Simulation summary

With r²SCAN, we obtain for YPb2Sn [Cmcm] a crystal density of 9.00 g/cm³, a cohesive energy Ec of 3.66 eV/atom and an electronic density of states at the Fermi level N(EF) of 0.442 per eV per atom.